DFT results

At the r²SCAN+rVV10 with HSE06 band edges level, interstitial O in zinc-blende CdTe in F-43m (with the pure elements as reservoirs) (remark: a lower state may be missing; not checked against measurements) shows an energy of defect formation with the Fermi level at the gap centre of -0.09 eV and a thermodynamically stable charge state at EF = E_VBM + Eg/2 of 0.00 e.